Computed values

crystal	symmetry	method	result
Sr2NbO3N	Imm2	r2SCAN+rVV10	volume 14.8 Å³/atom
orthorhombic Sn4CdK2	#44	r2SCAN+rVV10	volume 39.3 Å³/atom
orthorhombic SnPb2Cl6	#62	r2SCAN+rVV10	density 5.33 g/cm³; energy above competing phases 4 meV/atom; cohesive energy 3.33 eV/atom
Pt3Hg	P4/mmm	DFT-PBEsol	energy of formation 0.03 eV/atom